First-principles data

With r2SCAN, we obtain for intermetallic Ti₆AgAu in Pm3̄ a calculated band-gap energy of 0.00 eV.
Calculations on intermetallic TiNiAl in P6₃/mmc (on the lattice of TiPdAl) with r2SCAN yield a calculated band-gap energy of 0.00 eV.
With PBEsol, we obtain for ordered Si₀.₅Ge₀.₅ in Pmma a calculated band-gap energy of 0.28 eV. Measurements on Si0.5Ge0.5 (alloy, amorphous) find an optical gap of 1.45 eV (film, hydrogenated a-Si,Ge:H, about 50 at.% Ge, glow discharge, Tauc plot).
With LDA, we obtain for CrB-type VB in Cmcm (-1.5% uniaxial strain along [100]) a calculated band-gap energy of 0.00 eV. As measured, unstrained VB (Cmcm) has a band gap of 0 eV (metallic, no gap).